Formula; Space group; Method; Formation energy from the elements [eV atom⁻¹]
alpha-cesium antimony chloride; P321; PBE+D3; -1.58